Calculated properties

CrIr (Cmmm, No. 65) by r²SCAN => mean interband ε2 from 800 to 2500 nm 41
SrZnFe(PO₄)₂ (P1̄, No. 2) by r2SCAN+U => elastic constant (C45) -1.2 GPa, elastic constant (C46) -1.9 GPa, elastic constant (C56) -6.5 GPa
PbCrO3 (Pm-3m) by r2SCAN+U => colour CIELAB (L*) 46, colour CIELAB (a*) 0.00, colour CIELAB (b*) -15, colour CIELAB (C*) 15
Sr3Ag4Si4 (Immm) by r²SCAN => nearest neighbours (Si–Si) 2.33 Å, nearest neighbours (Ag–Si) 2.53 Å, nearest neighbours (Sr–Ag) 3.31 Å, nearest neighbours (Sr–Si) 3.35 Å